Ti4SiSb2 [I4/mcm] by r²SCAN (remark: the magnetic order is undecided) => net magnetic moment μ 0.00 μB per atom